Computed values

Experiment gives In (I4/mmm) at ambient pressure a bulk modulus of 41.1 GPa (300 K).
Q: What does DFT (PBEsol) give for face-centered tetragonal In (P = 4 GPa)?
A: The bulk modulus is 64 GPa.